Simulation summary

| formula | space group | case | measured | method | surface energy per unit area [J m-2] |
|---|---|---|---|---|---|
| diamond-cubic Ge | Fd-3m | (211) surface | Ge (Fd-3m): surface energy = 1.06 J/m² ({111} implied) | r2SCAN+rVV10 | 1.4 |
| Zr8CO3 | C2/m | (11-1) surface | - | PBEsol | 1.8 |